{"compound": "C4H8N2O3", "space_group": "P2_1/c", "method": "r2SCAN+rVV10", "formation energy [eV/atom]": -0.55}
{"compound": "PuSrCs2O4", "space_group": "P2/m", "method": "r2SCAN+U", "formation energy [eV/atom]": -2.62}
{"compound": "Ga3Ba3As5", "space_group": "R-3c", "method": "r2SCAN+rVV10", "formation energy [eV/atom]": -0.96}
{"compound": "SrTcTeO6", "space_group": "P312", "method": "DFT (r2SCAN)", "formation energy [eV/atom]": -1.90}
{"compound": "Tl5SbSe4", "space_group": "C2/m", "method": "r2SCAN+rVV10", "formation energy [eV/atom]": -0.39}
{"compound": "Ti2AcNaO6", "space_group": "Imm2", "method": "DFT (r2SCAN)", "formation energy [eV/atom]": -3.32}
{"compound": "Co3Fe3Si2", "space_group": "R3m", "method": "DFT (r2SCAN)", "formation energy [eV/atom]": -0.38}
{"compound": "Fe21V2B6", "space_group": "Fm-3m", "method": "DFT (r2SCAN)", "formation energy [eV/atom]": -0.18}